Relaxed structures from a DFT study of a Si dangling bond (backed by one Ge, one O and one Si) near the interface of SiO2 on Si0.5Ge0.5(001) strained to Si

They can include metastable forms and reference structures, such as a clean host or a free molecule. Learned potentials proposed many of the starting structures, and made any amorphous part.

A reaction's end (Ge44H7O69Si89, charge -1), relaxed in r2SCAN:
209
Lattice="10.8886 0 0 0 10.8886 0 0.5626 0.159 30.5215" pbc="T T T"
O 2.846 8.188 0.109
O 8.35 2.668 0.266
H 1.615 4.269 0.48
Si 1.668 7.102 0.523
Si 4.422 4.082 0.597
Si 3.946 9.31 0.633
Si 1.335 1.23 0.719
Si 7.261 1.543 0.788
Si 9.407 3.803 0.841
Si 7.481 7.35 0.799
Si 9.137 9.098 0.776
Si 2.479 5.085 1.447
Si 8.297 5.498 2.035
Ge 0.158 8.238 1.976
Ge 5.571 8.171 1.989
Si 2.822 10.87 2.019
Ge 5.73 2.817 2.095
Si 8.253 10.808 2.132
Ge 0.081 2.624 2.158
Ge 4.052 6.625 3.213
Ge 4.22 1.393 3.375
Si 1.524 4.068 3.378
Ge 9.722 6.8 3.439
Ge 9.599 1.267 3.547
Si 7.007 4.188 3.525
Si 1.511 9.548 3.455
Si 6.85 9.531 3.479
Si 2.929 8.159 4.722
Si 2.894 2.788 4.79
Ge 0.196 5.404 4.847
Ge 5.52 5.5 4.821
Si 8.303 8.198 4.799
Si 8.325 2.775 4.866
Ge 0.146 10.824 4.92
Ge 5.532 10.894 4.879
Ge 1.554 1.394 6.22
Si 4.212 4.106 6.234
Ge 1.592 6.837 6.204
Ge 6.979 6.822 6.231
Si 4.146 9.513 6.225
Ge 6.966 1.397 6.25
Si 9.68 4.079 6.258
Si 9.616 9.496 6.268
Si 2.873 5.429 7.64
Si 8.312 5.416 7.623
Ge 0.158 8.174 7.633
Ge 5.585 8.224 7.633
Si 2.843 10.865 7.63
Si 8.294 10.87 7.647
Ge 0.17 2.752 7.668
Ge 5.588 2.782 7.655
Ge 4.184 1.369 9.018
Ge 9.659 6.775 9.032
Si 1.513 9.535 9.045
Ge 9.64 1.357 9.065
Si 1.556 4.091 9.058
Si 6.992 4.1 9.059
Ge 4.21 6.816 9.056
Si 6.953 9.554 9.057
Si 2.859 8.215 10.45
Si 8.306 8.175 10.396
Ge 5.554 10.899 10.449
Si 2.893 2.755 10.451
Si 8.311 2.76 10.473
Ge 5.607 5.423 10.47
Ge 11.04 5.39 10.457
Ge 11.027 10.847 10.477
Ge 1.547 6.785 11.848
Si 9.6 9.487 11.82
Ge 1.566 1.362 11.855
Ge 6.919 1.407 11.877
Si 4.228 4.08 11.871
Si 9.669 4.072 11.885
Ge 7.012 6.818 11.868
Si 4.173 9.577 11.857
Ge 10.963 8.12 13.211
Ge 5.59 8.248 13.2
Si 8.224 10.809 13.178
Ge 11.073 2.73 13.267
Si 2.914 5.418 13.26
Si 8.345 5.418 13.288
Si 2.867 10.891 13.324
Ge 5.566 2.798 13.376
Ge 9.61 1.25 14.509
Ge 4.273 6.854 14.627
Si 1.461 9.446 14.558
Si 1.596 4.077 14.656
Si 7.026 4.148 14.745
Si 6.918 9.54 14.674
Ge 4.176 1.397 14.825
Ge 9.646 6.78 14.762
Si 10.937 10.718 15.867
Si 8.377 2.658 15.973
Si 2.805 8.169 15.969
Ge 11.131 5.384 16.096
Ge 5.819 5.707 16.121
Si 8.268 8.234 16.084
Si 3.024 2.993 16.221
Ge 5.62 10.886 16.181
O 1.086 0.877 16.587
Si 10.085 3.604 17.253
Si 7.319 1.16 17.425
Si 4.236 4.598 17.358
Si 1.835 6.578 17.393
Si 3.982 9.6 17.363
Si 9.441 9.747 17.374
Si 0.81 1.997 17.724
O 2.303 2.651 17.717
Ge 6.947 7.175 17.775
O 3.074 5.633 17.914
O 8.417 10.925 17.925
H 3.071 10.548 18.065
O 5.015 3.965 18.644
H 9.664 3.99 18.612
O 6.81 1.996 18.735
O 1.12 7.204 18.718
O 10.002 8.955 18.705
Si 5.34 8.541 18.888
O 11.232 1.198 19.055
Si 6.325 3.395 19.39
O 7.551 4.465 19.42
Si 10.645 7.658 19.446
O 9.605 6.401 19.463
Si 8.02 6.019 19.648
O 5.949 9.827 19.739
O 4.746 7.516 20.036
Si 10.943 1.214 20.64
O 5.859 3.101 20.894
O 11.054 8.113 20.944
O 9.352 1.153 21.002
O 0.691 2.576 21.198
O 7.758 6.315 21.238
Si 5.657 10.383 21.237
O 4.672 0.77 21.3
O 0.722 10.75 21.253
O 3.277 2.943 21.548
Si 4.566 7.646 21.645
Si 4.741 2.325 21.758
O 1.606 4.944 21.91
Si 10.953 9.413 21.9
O 7.059 10.864 21.854
O 3.043 7.25 22.012
Si 8.613 0.232 22.128
Si 1.799 3.327 22.093
O 4.949 9.172 22.061
O 9.374 9.692 22.156
O 5.521 6.63 22.452
Si 7.025 6.094 22.673
Si 2.341 6.05 22.838
O 7.018 4.538 23.147
O 5.254 2.5 23.285
O 0.812 9.135 23.295
O 8.752 0.952 23.557
O 1.53 2.818 23.599
O 3.48 5.218 23.63
O 1.343 6.66 23.943
O 7.697 6.979 23.85
Si 6.239 3.486 24.119
H 1.96 3.239 24.351
Si 0.671 8.031 24.467
O 10.019 7.722 24.738
Si 8.13 1.195 25.023
O 7.246 2.554 24.971
O 5.358 4.348 25.165
Si 3.941 5.113 25.169
Si 8.581 7.195 25.191
O 7.231 10.79 25.455
O 4.085 6.584 25.804
O 1.361 8.573 25.802
O 2.766 4.23 25.86
O 9.384 1.42 26.014
O 8.703 5.766 25.956
O 7.972 8.335 26.175
O 5.462 8.835 26.238
H 2.817 10.564 26.356
Si 6.918 9.537 26.451
O 0.811 2.677 26.697
Si 4.571 7.654 26.926
Si 2.144 9.404 26.95
Si 10.199 2.222 27.156
Si 2.082 3.562 27.171
Si 9.006 5.177 27.441
O 9.379 3.593 27.457
O 3.265 8.377 27.557
O 3.194 2.61 27.846
O 5.364 4.129 27.889
O 10.255 6.042 28.03
O 5.434 6.81 28.013
O 6.984 10.131 27.96
O 5.454 1.398 28.148
O 1.085 9.927 28.054
O 1.663 4.745 28.173
O 7.66 5.374 28.307
O 10.373 1.174 28.384
Si 4.672 2.775 28.484
Si 6.074 5.427 28.586
Si 6.194 0.216 28.997
Si 0.57 5.578 29.033
Si 11.038 10.749 29.093
O 1.327 6.837 29.707
O 9.92 9.751 29.716
O 5.112 10.219 29.813
H 7.773 7.259 29.885
O 7.239 0.944 29.981
O 4.62 2.998 30.079
O 10.73 4.585 30.066
O 5.811 5.336 30.182
H 2.514 2.275 30.253
O 1.01 0.315 30.371

A reaction's end (Ge44H7O69Si89, charge -1), relaxed in r2SCAN:
209
Lattice="10.8886 0 0 0 10.8886 0 0.5626 0.159 30.5215" pbc="T T T"
O 2.865 8.14 0.141
O 8.375 2.644 0.28
Si 1.513 1.296 0.379
Si 1.692 7.069 0.598
Si 4.448 4.138 0.675
Si 3.917 9.316 0.66
Si 7.277 1.525 0.783
Si 9.473 3.748 0.843
Si 7.52 7.321 0.787
Si 9.147 9.09 0.755
Si 2.829 5.394 1.889
Ge 0.237 2.554 2.04
Si 8.335 5.461 2.022
Ge 0.151 8.229 1.977
Ge 5.629 8.217 1.95
Si 2.75 10.895 1.968
Ge 5.744 2.782 2.099
Si 8.293 10.807 2.125
Ge 4.197 1.352 3.343
Ge 4.214 6.765 3.328
Si 1.527 4.054 3.366
Ge 9.725 6.784 3.437
Si 1.518 9.55 3.434
Ge 9.675 1.301 3.491
Si 7.039 4.151 3.509
Si 6.888 9.543 3.489
Si 8.36 2.745 4.848
Si 2.893 2.757 4.774
Ge 0.193 5.379 4.842
Ge 5.563 5.428 4.848
Si 2.88 8.169 4.758
Si 8.315 8.185 4.8
Ge 0.145 10.814 4.901
Ge 5.534 10.894 4.865
Ge 1.555 1.372 6.212
Ge 6.984 1.384 6.237
Si 4.197 4.068 6.236
Ge 1.585 6.796 6.22
Ge 6.986 6.817 6.231
Si 4.166 9.506 6.222
Si 9.683 4.059 6.256
Si 9.626 9.489 6.263
Ge 5.599 2.763 7.649
Si 8.315 5.397 7.62
Ge 0.162 8.165 7.631
Ge 5.587 8.209 7.637
Si 2.847 10.85 7.624
Si 8.299 10.856 7.643
Ge 0.177 2.734 7.664
Si 2.879 5.403 7.651
Ge 4.19 1.354 9.012
Ge 9.661 6.765 9.027
Si 1.519 9.522 9.044
Ge 9.645 1.343 9.063
Si 1.559 4.068 9.063
Si 6.993 4.087 9.058
Ge 4.213 6.8 9.059
Si 6.959 9.542 9.056
Si 8.31 8.163 10.396
Ge 5.559 10.887 10.448
Si 2.899 2.735 10.453
Si 8.315 2.749 10.471
Ge 5.613 5.412 10.473
Ge 11.042 5.378 10.453
Si 2.863 8.203 10.45
Ge 11.033 10.837 10.477
Ge 1.548 6.775 11.846
Si 9.605 9.477 11.819
Ge 1.57 1.349 11.859
Ge 6.922 1.398 11.875
Si 4.231 4.067 11.87
Si 9.671 4.064 11.883
Ge 7.016 6.809 11.87
Si 4.177 9.567 11.857
Ge 10.967 8.112 13.212
Ge 5.593 8.241 13.201
Si 8.227 10.801 13.175
Ge 11.078 2.724 13.265
Si 2.917 5.408 13.257
Si 8.349 5.411 13.289
Si 2.872 10.881 13.327
Ge 5.57 2.79 13.377
Ge 9.611 1.244 14.504
Ge 4.275 6.847 14.627
Si 1.464 9.438 14.56
Si 1.599 4.071 14.658
Si 7.027 4.144 14.747
Si 6.92 9.536 14.673
Ge 4.178 1.392 14.827
Ge 9.649 6.775 14.763
Si 10.939 10.715 15.863
Si 8.381 2.654 15.969
Si 2.808 8.162 15.973
Ge 11.136 5.382 16.097
Ge 5.821 5.706 16.125
Si 8.269 8.231 16.084
Si 3.028 2.989 16.224
Ge 5.624 10.883 16.182
O 1.086 0.877 16.581
Si 10.086 3.603 17.249
Si 7.324 1.16 17.425
Si 4.24 4.594 17.362
Si 1.838 6.573 17.4
Si 3.983 9.598 17.363
Si 9.444 9.746 17.369
Si 0.808 1.995 17.721
O 2.303 2.646 17.718
Ge 6.947 7.183 17.78
O 3.076 5.627 17.919
O 8.42 10.922 17.922
H 3.068 10.55 18.055
O 5.024 3.964 18.646
H 9.662 3.99 18.606
O 6.823 2.003 18.733
O 1.123 7.2 18.725
O 10.008 8.955 18.697
Si 5.342 8.555 18.898
O 11.219 1.199 19.048
Si 6.338 3.4 19.391
O 7.56 4.476 19.422
Si 10.649 7.663 19.449
O 9.607 6.409 19.473
Si 8.021 6.03 19.655
O 5.94 9.851 19.739
O 4.758 7.532 20.052
Si 10.938 1.236 20.636
O 5.879 3.107 20.897
O 11.053 8.134 20.943
O 9.35 1.187 21.01
O 0.696 2.605 21.167
O 7.749 6.335 21.241
Si 5.65 10.413 21.237
O 4.661 0.798 21.302
O 0.715 10.774 21.254
O 3.283 2.987 21.504
Si 4.736 2.355 21.749
Si 4.568 7.675 21.66
O 7.052 10.9 21.848
O 1.607 4.972 21.899
Si 10.943 9.436 21.895
O 3.043 7.28 22.017
Si 8.607 0.259 22.129
Si 1.805 3.354 22.064
O 4.943 9.205 22.065
O 9.362 9.716 22.141
O 5.528 6.676 22.481
Si 7.029 6.123 22.686
Si 2.333 6.077 22.835
O 7.008 4.565 23.148
O 5.218 2.548 23.283
O 0.791 9.16 23.294
O 8.743 0.965 23.565
O 1.55 2.823 23.563
O 3.476 5.256 23.632
O 1.317 6.681 23.927
O 7.725 6.994 23.859
Si 6.219 3.519 24.118
H 1.995 3.224 24.319
Si 0.669 8.058 24.469
O 10.023 7.764 24.789
Si 8.094 1.212 25.02
O 7.218 2.573 24.957
O 5.357 4.391 25.174
Si 3.921 5.12 25.174
Si 8.579 7.232 25.217
O 7.179 10.811 25.429
O 2.764 4.174 25.81
O 1.405 8.598 25.777
O 4.022 6.575 25.854
O 9.323 1.445 26.037
O 8.696 5.815 26.003
O 7.944 8.378 26.177
O 5.427 8.831 26.22
Si 6.868 9.566 26.437
H 2.821 10.604 26.379
O 0.779 2.656 26.667
Si 4.537 7.667 26.942
Si 2.139 9.438 26.951
Si 2.026 3.58 27.128
Si 10.169 2.237 27.164
O 9.393 3.637 27.472
Si 8.973 5.211 27.488
O 3.249 8.412 27.583
O 3.111 2.687 27.911
O 5.282 4.162 27.947
O 6.908 10.187 27.934
O 1.541 4.841 27.995
O 5.415 6.841 28.031
O 1.041 9.94 28.022
O 10.164 6.115 28.147
O 5.355 1.44 28.243
O 7.604 5.352 28.325
O 10.338 1.185 28.387
Si 4.577 2.823 28.573
Si 6.025 5.452 28.617
Si 6.142 0.24 29.017
Si 0.539 5.575 29.03
Si 11.011 10.755 29.088
O 9.892 9.735 29.691
O 1.393 6.723 29.792
O 5.108 10.196 29.84
H 7.782 7.247 29.877
O 7.225 0.944 29.98
O 10.764 4.521 30.041
O 4.569 3.089 30.166
O 5.776 5.399 30.222
H 2.281 3.748 30.313
O 0.965 0.288 30.382
H 2.429 4.491 30.373

A reaction's end (Ge44H7O69Si89, charge -1), relaxed in r2SCAN:
209
Lattice="10.8886 0 0 0 10.8886 0 0.5626 0.159 30.5215" pbc="T T T"
O 2.843 8.074 0.049
Si 3.348 9.647 0.016
O 8.373 2.656 0.308
Si 1.673 7.049 0.58
Si 1.222 1.305 0.739
Si 4.383 4.126 0.651
Si 7.282 1.518 0.794
Si 7.388 7.4 0.845
Si 9.093 9.078 0.773
Si 9.397 3.815 0.877
Si 2.823 5.412 1.895
Ge 5.485 8.458 1.885
Si 2.771 10.892 1.936
Si 8.259 5.53 2.007
Ge 0.125 8.212 1.956
Ge 5.712 2.778 2.061
Ge 0.064 2.7 2.226
Si 8.265 10.794 2.156
Ge 4.221 1.333 3.338
Ge 4.28 6.821 3.27
Si 1.563 4.089 3.414
Ge 9.714 6.771 3.439
Si 1.507 9.535 3.394
Si 7.018 4.144 3.486
Si 6.896 9.47 3.509
Ge 9.617 1.255 3.57
Si 2.898 8.159 4.72
Si 2.912 2.735 4.781
Ge 5.547 5.429 4.823
Si 8.347 8.182 4.83
Si 8.321 2.75 4.869
Ge 0.189 5.39 4.863
Ge 0.166 10.79 4.912
Ge 5.561 10.861 4.861
Ge 1.561 1.366 6.218
Si 4.21 4.068 6.235
Ge 1.585 6.823 6.212
Ge 6.987 6.801 6.22
Si 4.16 9.501 6.21
Ge 6.958 1.38 6.253
Si 9.673 4.058 6.261
Si 9.647 9.477 6.293
Si 2.879 5.412 7.633
Si 8.31 5.397 7.626
Ge 5.588 8.202 7.623
Si 2.852 10.842 7.627
Si 8.302 10.857 7.644
Ge 0.172 2.729 7.661
Ge 5.594 2.765 7.666
Ge 0.179 8.165 7.66
Ge 4.191 1.347 9.019
Si 1.559 4.072 9.05
Ge 9.662 6.76 9.032
Si 6.959 9.535 9.049
Ge 9.646 1.34 9.067
Si 6.998 4.084 9.066
Ge 4.217 6.799 9.054
Si 1.533 9.522 9.061
Si 2.898 2.737 10.447
Si 8.31 8.162 10.395
Ge 5.564 10.88 10.448
Si 8.32 2.746 10.477
Ge 5.614 5.411 10.473
Ge 11.044 5.372 10.453
Si 2.876 8.199 10.458
Ge 11.035 10.835 10.481
Ge 1.552 6.771 11.844
Si 9.605 9.474 11.819
Ge 1.571 1.352 11.857
Ge 6.926 1.393 11.875
Si 4.232 4.065 11.868
Si 9.675 4.06 11.888
Ge 7.018 6.808 11.87
Si 4.186 9.564 11.863
Ge 10.969 8.108 13.209
Ge 5.6 8.238 13.206
Si 8.231 10.798 13.178
Ge 11.081 2.722 13.27
Si 2.92 5.406 13.255
Si 8.352 5.409 13.29
Si 2.875 10.881 13.324
Ge 5.574 2.788 13.373
Ge 9.614 1.242 14.508
Ge 4.277 6.844 14.625
Si 1.465 9.436 14.555
Si 1.602 4.072 14.657
Si 7.031 4.141 14.746
Si 6.926 9.533 14.677
Ge 4.184 1.39 14.823
Ge 9.653 6.772 14.763
Si 10.945 10.713 15.864
Si 8.383 2.651 15.974
Si 2.808 8.159 15.968
Ge 11.139 5.379 16.1
Ge 5.827 5.706 16.122
Si 8.278 8.23 16.085
Si 3.039 2.992 16.214
Ge 5.627 10.88 16.182
O 1.098 0.874 16.575
Si 10.094 3.596 17.252
Si 7.325 1.156 17.427
Si 4.245 4.597 17.358
Si 1.84 6.573 17.401
Si 3.984 9.593 17.357
Si 9.451 9.746 17.373
Si 0.827 1.994 17.715
O 2.319 2.647 17.709
Ge 6.954 7.178 17.776
O 3.08 5.628 17.918
O 8.424 10.921 17.924
H 3.072 10.541 18.058
O 5.025 3.961 18.641
H 9.677 3.98 18.613
O 6.818 1.993 18.737
O 1.128 7.2 18.728
O 10.013 8.955 18.703
Si 5.344 8.546 18.888
O 0.375 1.197 19.05
Si 6.337 3.395 19.388
O 7.563 4.466 19.413
O 9.611 6.407 19.473
Si 10.653 7.662 19.453
Si 8.026 6.02 19.647
O 5.936 9.847 19.726
O 4.763 7.524 20.045
Si 10.952 1.232 20.63
O 5.87 3.109 20.894
O 11.056 8.133 20.949
O 9.354 1.168 20.957
O 0.684 2.604 21.188
O 7.752 6.313 21.235
Si 5.648 10.411 21.222
O 4.658 0.795 21.291
O 0.723 10.774 21.263
O 3.273 2.985 21.503
Si 4.727 2.352 21.743
Si 4.576 7.67 21.652
O 7.054 10.898 21.824
O 1.597 4.973 21.934
Si 10.947 9.436 21.902
O 3.053 7.268 22.013
Si 8.61 0.264 22.091
Si 1.8 3.352 22.078
O 4.946 9.202 22.055
O 9.366 9.721 22.144
O 5.536 6.674 22.476
Si 7.031 6.104 22.677
Si 2.349 6.077 22.852
O 6.994 4.548 23.146
O 5.207 2.535 23.28
O 0.794 9.161 23.303
O 8.752 1.016 23.504
O 1.563 2.815 23.579
O 3.491 5.242 23.637
O 7.739 6.963 23.85
O 1.378 6.705 23.971
Si 6.209 3.502 24.117
H 1.997 3.239 24.328
Si 0.684 8.069 24.489
O 10.042 7.721 24.772
Si 8.106 1.204 24.968
O 7.211 2.554 24.954
O 5.352 4.367 25.184
Si 3.93 5.125 25.183
Si 8.596 7.201 25.203
O 7.21 10.774 25.325
O 2.755 4.212 25.839
O 4.059 6.593 25.833
O 1.363 8.647 25.814
O 9.342 1.42 25.983
O 8.71 5.793 26.005
O 7.962 8.355 26.147
O 5.453 8.857 26.262
Si 6.917 9.57 26.39
H 2.796 10.632 26.45
O 0.775 2.658 26.667
Si 4.555 7.675 26.944
Si 2.122 9.452 27.002
Si 10.158 2.213 27.13
Si 2.051 3.535 27.137
O 9.352 3.588 27.451
Si 8.971 5.169 27.482
O 3.248 8.403 27.573
O 3.154 2.588 27.834
O 7.061 10.268 27.842
O 5.301 4.143 27.936
O 5.415 6.826 28.029
O 1.632 4.727 28.127
O 10.205 6.003 28.148
O 1.036 9.934 28.103
O 5.411 1.438 28.28
O 7.613 5.346 28.33
O 10.309 1.165 28.353
Si 4.592 2.805 28.545
Si 6.03 5.441 28.616
Si 6.267 0.229 28.972
Si 0.565 5.498 29.065
Si 10.96 10.767 29.116
H 3.004 10.456 29.558
O 9.862 9.731 29.71
O 1.368 6.688 29.792
O 5.334 10.064 29.752
H 7.742 7.272 29.923
O 7.319 0.949 29.951
O 4.417 3.115 30.125
O 10.85 4.449 30.116
H 2.344 2.342 30.229
O 5.762 5.359 30.213
O 0.81 0.412 30.445

A reaction's end (Ge44H7O69Si89, charge -1), relaxed in r2SCAN:
209
Lattice="10.8886 0 0 0 10.8886 0 0.5626 0.159 30.5215" pbc="T T T"
O 2.913 8.177 0.154
Si 1.523 1.351 0.329
O 8.42 2.691 0.297
Si 4.413 4.198 0.639
Si 1.727 7.115 0.602
Si 3.966 9.347 0.699
Si 7.328 1.562 0.794
Si 7.532 7.353 0.813
Si 9.155 9.123 0.788
Si 9.515 3.78 0.898
Si 2.751 0.054 1.945
Si 2.82 5.42 1.896
Ge 5.725 2.811 2.045
Si 8.347 5.49 2.039
Ge 5.647 8.231 1.995
Ge 0.171 8.256 1.982
Ge 0.257 2.542 2.059
Si 8.31 10.842 2.162
Ge 4.21 1.374 3.331
Ge 4.225 6.771 3.342
Si 1.538 4.06 3.371
Ge 9.745 6.808 3.447
Si 1.541 9.581 3.428
Ge 9.696 1.315 3.531
Si 7.031 4.157 3.488
Si 6.908 9.565 3.516
Si 2.911 2.77 4.777
Si 8.353 2.761 4.849
Ge 0.202 5.387 4.846
Si 2.886 8.184 4.758
Si 8.336 8.202 4.816
Ge 5.539 0.027 4.871
Ge 5.571 5.428 4.854
Ge 0.167 10.817 4.92
Ge 1.572 1.386 6.22
Ge 6.988 1.398 6.247
Si 4.207 4.076 6.249
Ge 1.592 6.808 6.224
Ge 6.996 6.826 6.232
Si 4.172 9.519 6.224
Si 9.682 4.072 6.257
Si 9.643 9.499 6.282
Si 8.32 5.407 7.628
Ge 0.171 8.168 7.646
Ge 5.594 8.218 7.637
Si 2.854 10.858 7.634
Ge 0.18 2.744 7.663
Ge 5.604 2.77 7.663
Si 2.886 5.414 7.656
Si 8.307 10.868 7.65
Ge 4.197 1.359 9.024
Ge 9.666 6.769 9.039
Ge 9.653 1.353 9.069
Si 1.562 4.075 9.065
Si 7 4.095 9.067
Ge 4.221 6.81 9.064
Si 1.528 9.528 9.054
Si 6.966 9.549 9.06
Si 8.314 8.168 10.403
Si 2.901 2.74 10.458
Si 8.322 2.755 10.479
Ge 5.618 5.419 10.479
Ge 11.047 5.38 10.461
Si 2.87 8.208 10.459
Ge 11.039 10.842 10.484
Ge 5.565 10.889 10.455
Si 9.61 9.48 11.825
Ge 1.575 1.354 11.867
Ge 6.928 1.4 11.881
Si 4.234 4.072 11.875
Si 9.677 4.066 11.894
Ge 1.554 6.777 11.853
Ge 7.02 6.814 11.879
Si 4.184 9.57 11.867
Ge 10.97 8.112 13.217
Ge 5.597 8.241 13.211
Si 8.23 10.801 13.182
Ge 11.082 2.724 13.275
Si 2.921 5.409 13.266
Si 8.353 5.413 13.297
Si 2.876 10.883 13.334
Ge 5.574 2.792 13.379
Ge 9.614 1.243 14.512
Ge 4.277 6.847 14.637
Si 1.467 9.437 14.565
Si 1.603 4.071 14.668
Si 6.926 9.534 14.682
Ge 4.183 1.395 14.831
Si 7.031 4.142 14.752
Ge 9.654 6.775 14.772
Si 10.942 10.712 15.868
Si 8.385 2.653 15.976
Si 2.808 8.162 15.981
Ge 11.138 5.38 16.108
Ge 5.824 5.7 16.131
Si 8.275 8.228 16.096
Si 3.031 2.987 16.235
Ge 5.63 10.886 16.183
O 1.091 0.882 16.573
Si 10.089 3.6 17.261
Si 7.328 1.159 17.43
Si 4.241 4.594 17.373
Si 1.837 6.574 17.412
Si 3.989 9.602 17.361
Si 9.449 9.745 17.382
Si 0.812 1.987 17.725
O 2.306 2.639 17.727
Ge 6.954 7.167 17.788
O 3.077 5.628 17.927
O 8.423 10.922 17.929
H 3.079 10.55 18.064
H 9.659 3.987 18.617
O 6.822 2.001 18.736
O 5.025 3.968 18.658
O 1.119 7.196 18.738
O 10.006 8.952 18.713
Si 5.344 8.541 18.883
O 11.227 1.164 19.04
Si 6.332 3.392 19.404
O 7.555 4.467 19.454
O 9.602 6.406 19.495
Si 10.646 7.66 19.466
Si 8.019 6.021 19.682
O 5.963 9.818 19.738
O 4.729 7.521 20.023
Si 10.936 1.207 20.626
O 5.86 3.079 20.902
O 9.346 1.151 20.987
O 11.05 8.128 20.961
O 0.68 2.582 21.153
Si 5.663 10.375 21.234
O 4.667 0.753 21.289
O 7.754 6.321 21.274
O 0.723 10.761 21.267
O 3.267 2.92 21.512
Si 4.546 7.649 21.631
Si 4.727 2.306 21.749
O 1.628 4.947 21.812
Si 10.954 9.428 21.92
O 7.058 10.864 21.856
Si 1.793 3.334 22.04
O 3.015 7.28 21.99
Si 8.609 0.25 22.131
O 4.954 9.164 22.057
O 9.378 9.715 22.183
O 5.485 6.615 22.43
Si 6.984 6.083 22.691
Si 2.305 6.055 22.776
O 6.969 4.522 23.141
O 5.21 2.486 23.285
O 0.812 9.141 23.316
O 8.735 1.003 23.545
O 1.504 2.865 23.555
O 3.444 5.255 23.6
O 1.234 6.614 23.835
O 7.601 6.943 23.914
Si 6.185 3.481 24.12
H 1.925 3.3 24.305
Si 0.607 7.979 24.426
O 9.934 7.741 24.644
Si 8.111 1.229 25.015
O 7.195 2.564 24.979
Si 3.896 5.146 25.141
O 5.296 4.349 25.156
Si 8.539 7.208 25.21
O 7.232 10.805 25.429
O 2.695 4.284 25.811
O 4.075 6.612 25.783
O 1.29 8.375 25.81
O 9.357 1.487 26.006
O 8.748 5.815 26.02
O 7.948 8.36 26.191
O 5.438 8.877 26.233
H 2.611 10.472 26.16
Si 6.897 9.574 26.445
O 0.797 2.695 26.708
Si 4.545 7.688 26.908
Si 2.033 9.337 26.885
Si 2.075 3.588 27.14
Si 10.182 2.248 27.169
O 9.386 3.631 27.511
Si 9.023 5.218 27.509
O 3.224 8.401 27.523
O 3.24 2.662 27.753
O 5.398 4.178 27.93
O 6.957 10.208 27.935
O 5.419 6.858 28.001
O 0.938 9.853 27.958
O 10.271 6.058 28.146
O 1.69 4.769 28.157
H 3.114 0.392 28.347
O 5.461 1.493 28.334
O 10.338 1.167 28.364
O 7.665 5.441 28.352
Si 4.636 2.868 28.542
Si 6.074 5.497 28.61
H 3.342 10.664 28.686
Si 6.24 0.256 29.052
Si 0.631 5.57 29.078
Si 11.012 10.734 29.06
O 9.891 9.759 29.725
O 1.459 6.768 29.783
H 7.793 7.302 29.9
O 5.242 10.202 29.906
O 7.36 0.937 29.984
O 4.417 3.234 30.099
O 10.885 4.565 30.148
O 5.793 5.445 30.211
O 1.036 0.291 30.297
